{"compound": "MgPd5Al4(110) surface", "space_group": "P4/mmm", "system": "6.4 Å thick layer", "method": "r2SCAN+D3(BJ)", "average DOS within approximately ±0.2 eV of the Fermi level [states/eV per atom]": 0.354}
{"compound": "NiVO4(110) surface", "space_group": "C2/c", "system": "13.6 Å thick layer", "method": "EV93", "highest spin magnetic moment among all atomic sites [Bohr magnetons]": 1.407}